Crystal; Symmetry; System; Functional; Remark; Result
zinc-blende gallium monophosphide; F4̄3m; chromium dopant on a gallium site (CrGa), charge -2, spin 5/2, about Td symmetry, nucleus: Ga with 4 P at 2.35 to 2.36 Å, 7.72 Å from the atom with the most spin, mean of 12 alike; HSE06; -; "net spin on the atom (in its Voronoi cell) 0.003 electrons; net p spin on the atom (in its PAW sphere) 0.001 electrons"
monoclinic hafnium(IV) oxide; P2₁/c; zirconium dopant on a hafnium site next to a tungsten dopant on a hafnium site (ZrHf–WHf), charge 0, spin 1, about C1 symmetry, nucleus: W with 7 O at 2.02 to 2.20 Å, part of the defect and with the most spin; HSE06; -; "net spin on the atom (in its Voronoi cell) 1.516 electrons; net s spin on the atom (in its PAW sphere) 0.071 electrons; net p spin on the atom (in its PAW sphere) 0.006 electrons; net d spin on the atom (in its PAW sphere) 1.441 electrons; net f spin on the atom (in its PAW sphere) 0.001 electrons"
ordered Hf₀.₅Zr₀.₅O₂; Pc; fluorine dopant on an oxygen site next to an aluminum dopant on a zirconium site (FO–AlZr), polar orthorhombic phase, Hf and Zr in alternate (001) planes, charge -1, spin 1/2, on the O site with 1 Hf and 2 Zr at a mean 2.11 Å, about C1 symmetry, nucleus: Zr with 7 O at 2.06 to 2.29 Å, 3.49 Å from the atom with the most spin; HSE06; -; "net spin on the atom (in its Voronoi cell) 0.052 electrons; net s spin on the atom (in its PAW sphere) 0.003 electrons; net d spin on the atom (in its PAW sphere) 0.036 electrons"
4H-carborundum; P6₃mc; chlorine dopant on a carbon site next to a boron dopant on a silicon site (ClC–BSi), 4H polytype, charge -1, spin 1/2, on the hexagonal site of C and the quasi-cubic site of Si, about C1 symmetry, nucleus: Si with 4 C at 1.88 to 1.89 Å, 2.68 Å from the atom with the most spin; DD-PBE0 on HSE06 geometries; -; net spin on the atom (in its Voronoi cell) 0.058 electrons
diamond cubic Si; Fd-3m; Sn on Si's site next to interstitial Cu, charge 0, spin 1/2, about C2v symmetry, nucleus: Si with 4 Si at 2.36 to 2.39 Å and 1 Cu at 2.44 Å, 2.44 Å from the atom with the most spin, mean of 2 alike; HSE06; probably depends on the cell's size; "net spin on the atom (in its Voronoi cell) 0.018 electrons; net s spin on the atom (in its PAW sphere) 0.003 electrons; net p spin on the atom (in its PAW sphere) -0.001 electrons; net d spin on the atom (in its PAW sphere) 0.005 electrons"
cubic gallium monoarsenide; -; manganese dopant on a gallium site (MnGa), charge -1, spin 5/2, about Td symmetry, nucleus: Mn with 4 As at 2.51 Å, part of the defect and with the most spin; HSE06; -; "net spin on the atom (in its Voronoi cell) 4.705 electrons; net s spin on the atom (in its PAW sphere) 0.039 electrons; net p spin on the atom (in its PAW sphere) 0.066 electrons; net d spin on the atom (in its PAW sphere) 4.281 electrons"
cubic yttrium sesquioxide; Ia3̄; oxygen vacancy defect next to a silicon dopant on an yttrium site (VO–SiY), charge 0, spin 1/2, on the Y site with 6 O at a mean 2.28 Å, about C1 symmetry, nucleus: Y with 5 O at 2.17 to 2.33 Å, 3.95 Å from the atom with the most spin; DD-PBE0 on HSE06 geometries; this charge is never the stable one; net spin on the atom (in its Voronoi cell) 0.075 electrons
m-zirconium(IV) oxide; -; interstitial hydrogen next to a niobium dopant on a zirconium site (Hᵢ–Nb_Zr), charge +1, spin 1/2, about C1 symmetry, nucleus: Nb with 7 O at 2.05 to 2.21 Å and 1 H at 2.34 Å, part of the defect and with the most spin; DD-PBE0 on HSE06 geometries; -; net spin on the atom (in its Voronoi cell) 0.750 electrons
zinc-blende Si₀.₅Ge₀.₅; -; silver dopant on a silicon site (AgSi), an ordered alloy, charge -2, spin 1/2, about C1 symmetry, nucleus: Ag with 4 Ge at 2.44 to 2.49 Å, part of the defect, 2.49 Å from the atom with the most spin; r²SCAN on HSE06 geometries; -; net spin on the atom (in its Voronoi cell) 0.147 electrons
β-trisilicon tetranitride; -; interstitial silver (Agᵢ), charge 0, spin 1/2, about C3h symmetry, nucleus: Ag with 9 N at 2.53 to 2.86 Å and 3 Si at 2.71 Å, part of the defect and with the most spin; DD-PBE0 on HSE06 geometries; -; net spin on the atom (in its Voronoi cell) 0.426 electrons